First-principles data

rev-vdW-DF2 gives an ordered monolayer of the carboxylic acid C7H6O2 (R-COOH → RCOO* + H*, R = phenyl, H* on a surface anion) on bare wurtzite ZnO(101̄0) (3.98 molecules per nm², 2 per cell) a mean number of bonds to the surface of 1.5 per molecule and a mean bond length from the molecule's O to the surface's Zn of 1.97 Å.